Computed values

r²SCAN gives Co3BO6 [No. 62] an average volume per atom of 8.5 Å3/atom.
r2SCAN+rVV10 predicts that the (001) Mg6Be24Se25S5 surface [No. 115] has a surface formation energy of 1.54 J/m^2.
r2SCAN+rVV10 gives Bi2Te [P-3m1] an a-axis plasma frequency of 1.08 eV, a plasma frequency ω_p along b of 1.08 eV, an ω_p (E ∥ c) of 0.52 eV and a free-carrier plasma frequency along the direction where it is highest of 1.08 eV.
r²SCAN predicts that β-SrBr2 [No. 225] has a total magnetic moment per atom of 0.00 μ_B/atom.
r2SCAN+rVV10 gives Os2TaGa [No. 225] a B_0 of 299 GPa.
r²SCAN predicts that Hf4SiB7 [No. 187] has a volumetric mass density of 10.69 g/cm3, a decomposition energy (negative if stable) of 153 meV per atom, a cohesive energy of 6.98 eV per atom and a DOS at the Fermi level of 0.17 per eV per atom.
r2SCAN+rVV10 gives the (100) BiCoTe surface [No. 198] (spin polarisation off) (remark: may be polar) a surface formation energy of 0.95 J/m^2.
r²SCAN predicts that Lu2ScTcC4 [No. 71] has a ΔE_f of -0.49 eV per atom.